r²SCAN-D4//ωB97X-D3(BJ) gives the gas-phase dissociative electron attachment e⁻ + SiHMe(OEt) → SiH(OEt) + CH3⁻ (remark: not checked against measurements) a thermochemical reaction threshold ΔE(0 K) of 2.49 eV.
DD-PBE0 on HSE06 geometries gives P on Al's site in wurtzite AlN (P63mc) (charge -1, spin 1/2, about Cs symmetry, nucleus: N with 3 Al at 1.82 to 1.83 Å, 2.52 Å from the atom with the most spin) (remark: this charge is never the stable one) a ¹⁴N isotropic hyperfine coupling constant of 50.0 MHz, a nitrogen-14 anisotropic hyperfine parameter (A∥ − a)/2 of 7.88 MHz, an e²Qq/h (¹⁴N) of 0.64 MHz and an atomic spin population (Voronoi partitioning) of 0.168 electrons.
PBEsol ΔSCF on r²SCAN+rVV10 geometries gives an Al atom (in C4H10AlO; bonded to O and C, and to 3 N of the surface) of the adsorbed product of the step N-H* + AlMe2(OiPr) → N-AlMe(OiPr)* + CH4 on (0001) surface of β-Si₃N₄ with NH₂ and NH coverages of 6.0 and 6.0 nm⁻² (adsorbate coverage of 0.67 per nm²) (remark: not checked against measurements; the product may have lower forms) an Al 2p3/2 binding energy shift vs. gaseous dimethylaluminum isopropoxide (reference Al bonded to O and 2 C) of -2.28 eV.
r²SCAN+rVV10//rev-vdW-DF2 gives N* on Mo(110) with 16.9 pre-adsorbed Si* per nm² (surface cell area 1.12 nm²) (remark: the same calculation in rev-vdW-DF2 missed its lab check on clean surfaces) an E_f (vs. NH₃(g), H₂(g)) of 0.05 eV and a ΔΔE_ads vs. clean surface (positive = weaker binding) of 1.00 eV.
HISS gives nitrogen on the oxygen site with added fluorine near the interface of a-Al₂O₃ on a-InGaZnO₄ (distance from interface 1 into the amorphous InGaZnO₄: 2.5 Å) (remark: one site in one model; includes a wider rearrangement of the stack; not checked against measurements) an E_bind of F (isolated-atom reference, positive = stable against loss of the atom), same charge +1 with and without the atom of 4.15 eV.
rev-vdW-DF2 gives acetylacetonate adsorbed on Cu(111) (1.41 nm² cell, acac: acetylacetonate) (remark: not checked against measurements) an adlayer energy of formation normalized per adsorbate, 0.7 adsorbates per nm², reference gases CH₄, H₂O and H₂ of 4.97 eV, an adlayer energy of formation normalized per adsorbate, 1.4 adsorbates per nm², reference gases CH₄, H₂O and H₂ of 4.92 eV, an adlayer energy of formation normalized per adsorbate, 2.1 adsorbates per nm², reference gases CH₄, H₂O and H₂ of 4.95 eV, an adlayer energy of formation normalized per adsorbate, 2.8 adsorbates per nm², reference gases CH₄, H₂O and H₂ of 4.96 eV, an adlayer energy of formation normalized per adsorbate, 3.5 adsorbates per nm², reference gases CH₄, H₂O and H₂ of 5.07 eV and an adlayer energy of formation normalized per adsorbate, 4.3 adsorbates per nm², reference gases CH₄, H₂O and H₂ of 5.25 eV.
r2SCAN meta-GGA gives V migration by the interstitial mechanism in diamond cubic Si (Fd-3m) (path: the lowest for long-range travel, charge +2) (remark: this method missed its lab check) a migration energy Em at ΔV/V0 = -1.5% (hydrostatic) of 1.660 eV, a migration energy Em at ΔV/V0 = +1.5% (hydrostatic) of 1.515 eV, a lowest migration barrier over all orientations under -2% biaxial strain in the (001) plane of 1.664 eV, a lowest migration barrier over all orientations under +2% biaxial strain in the (001) plane of 1.434 eV, a lowest migration barrier over all orientations with uniaxial stress along [110] giving -1% strain of 1.587 eV and a lowest migration barrier over all orientations with uniaxial stress along [110] giving +1% strain of 1.540 eV.
r2SCAN meta-GGA predicts that a Zn atom (bonded to 5 O; 3.57 Å from the defect) at an O vacancy holding one H (charge -1; as H on metal; the missing O was bonded to 2 In and 1 Zn; nearest metals In at 2.0 Å, In at 2.1 Å, Zn at 2.7 Å, Zn at 3.5 Å and In at 3.6 Å) in amorphous InGaZnO4 of low density (5.53 g/cm³) (remark: such values missed their lab check; a learned potential made the glass; it may ionize in a larger cell; metals trap two of the electrons, and in HSE06 such forms are almost never as stable as charge +1) has a C_Q(⁶⁷Zn) of -17.5 MHz and an EFG asymmetry parameter η of 0.37.
DFT (PBEsol) predicts that the band of the C-H stretch of CH3 bonded to N (the 3rd highest in wavenumber of 3 such; 2 modes per cell) at the reacting site after the step SiMe3(NMe2) → SiMe3* + NMe2* on (0001)-oriented α-Al₂O₃ with a bare surface (cell area 1.4 nm²) (remark: such values missed their lab check in r2SCAN+rVV10; the product may have lower forms) has a harmonic band position averaged over modes with intensities as weights of 2812 cm-1.
r²SCAN+rVV10 gives the perovskite polymorph of PrScO₃ (Pnma (No. 62), unstressed, pseudo-cubic axes ordered a ≤ b ≤ c) (remark: not checked against measurements; from finite fields, so perhaps 2-3% low) an electronic contribution to the permittivity along a of 4.43, a bb component of the electronic dielectric tensor of 4.63 and a clamped-ion dielectric constant in the c direction of 4.63.
RPBE ΔSCF on r²SCAN+rVV10 geometries gives a Cl atom (in C2H6ClSi; bonded to Si, and to Rh of the surface) of reacted SiMe2Cl2 (split into C2H6ClSi (on Rh) and Cl (on Rh)) on clean Rh(111) (adsorbate coverage of 1.01 per nm²) (remark: not checked against measurements; other products may be lower) a core-level Cl 2p3/2 binding-energy shift (relative to Cl bonded to Si in gaseous SiMe2Cl2, after adding the adsorbate-free surface's work function) of -1.95 eV.
RPBE//rev-vdW-DF2 predicts that the reaction Si2H6* + Cl* → SiH3SiH2* + HCl* on Mo/Si-terminated tetragonal MoSi2(110) (remark: not checked against measurements; an adsorbate has partly split) has a reaction energy relative to isolated adsorbed species, without coadsorbate interactions of 0.91 eV.
one-shot HSE06 on r²SCAN+rVV10 orbitals and geometries predicts that a slab model of the tetragonal ZrO₂ (100) surface (P42/nmc, free-standing, 8 cation layers) (H₂O adsorbed on both surfaces at 5 per 37 Å² each, indexed to lattice parameters 3.6, 3.6 and 5.2 Å) (remark: not checked against measurements) has an energy measured from the monoclinic (P21/c) bulk and a reservoir of free H₂O at 0 K of -67.1 meV per cation and a polymorph energy of the bulk from which the slab was cut, measured from the monoclinic (P21/c) bulk of 96.6 meV per cation.
HSE06 hybrid DFT predicts that tin on the gallium site with added hydrogen near the interface of a-HfO₂ on a-InGa₃Zn₂O₈ (distance from interface 1 into the amorphous InGa₃Zn₂O₈: 1.4 Å) (remark: one site in one model; includes a wider rearrangement of the stack; the passivant doesn't stay bonded at the defect; not checked against measurements) has an EB, positive when bound, relative to interstitial H 4.9 Å deep in amorphous InGa₃Zn₂O₈, EF = E_VBM of amorphous InGa₃Zn₂O₈ of 0.40 eV and an EB, positive when bound, relative to interstitial H 4.9 Å deep in amorphous InGa₃Zn₂O₈, EF = E_CBM of amorphous InGa₃Zn₂O₈ of 0.40 eV.
r²SCAN+rVV10 gives the reaction [C4H9S]* + MoO2Cl2 → Cl* + [C4H9S]MoO2Cl* at a full inhibitor layer of butanethiol (bound by BuSH → C4H9S* + ½ H2; 6.1 per nm²), less one molecule per cell, on clean Co(0001) (1.47 nm² supercell) (remark: not checked against measurements) an E(adsorbed products) − E(separated reactants) of -1.98 eV and a reaction energy between isolated reactants and isolated products of 0.85 eV.
r²SCAN+rVV10 with PBEsol's Born charges and ε∞ gives Ruddlesden-Popper Sr₂TiO₄ with 2 Sr replaced by Ba per 4 formula units (lowest arrangement found, stress-free, space group Pmma, the ideal Ruddlesden-Popper cell's axes a ≤ b, single domain at 0 K and fixed strain) (remark: this method missed its lab check) a Tr(ε_static)/3 of 78.0, a static k-value in the a direction of 107, a static permittivity in the b direction of 107 and a static dielectric constant along c of 20.4.